At the PET-MAD-S 1.6 (machine-learned potential) level, a (11-20)-oriented surface of HgNa<sub>2</sub>K<sub>2</sub>As<sub>2</sub> [R-3m, no. 166] (t<sub>film</sub> = 10.6 Å) shows a specific surface energy of 0.29 J m⁻².
At the PBEsol level, a neutral P vacancy defect (8-fold site) in Pd<sub>4</sub>Zr<sub>3</sub>P<sub>4</sub> [Immm, no. 71] (33-atom simulation cell) shows a density of states within about 0.4 eV of the Fermi energy of 0.435 states/eV per atom.
At the SevenNet-l3i5 (machine-learned potential) level, substitutional Co on the Al site in NiAs-type AlP (1-in-18 replacement) shows a substitution energy of 0.07 eV.
At the HSE06 level, AlAgSe<sub>2</sub> [Pna2<sub>1</sub>, no. 33] shows a lattice parameter a of 6.978 Å, a lattice constant b of 8.416 Å, a cell length c of 6.781 Å, a ρ of 4.883 g/cm^3, a mean nearest-neighbour (NN) spacing of 2.457 Å and a mean separation ⟨d⟩ between aluminum and its 4 closest neighbors of 2.400 Å. Experimentally, AlAgSe2 (chalcopyrite, I-42d) has a density of 5.07 g/cm³ (X-ray).
According to TASK, substitutional Ge on the Al site in AlYC [Cmcm, no. 63] (1-in-12 replacement) has a density of states within about 0.4 eV of the Fermi energy of 0.158 states/eV per atom.
At the HSE06 level, a neutral Zr vacancy (site 2 of 2) in Zr2TiNb3N6 [P3m1] (48-atom cell) shows a density of states within about 0.4 eV of the Fermi energy of 0.277 states/eV per atom.
According to r²SCAN+D3(BJ), a neutral S vacancy (site 3 of 6) in NbW3S6Te2 [Cm] (24-atom cell, from the pure elements) has a formation enthalpy of 3.15 eV.
At the PBEsol level, substitutional Cl on the O site (next to 1 Co, 1 Cu and 2 Ni) in NiCoCuO<sub>4</sub> [Imma, no. 74] (1-in-16 replacement) shows a calculated HOMO-LUMO energy gap ΔE<sub>HL</sub> of 0.000 eV.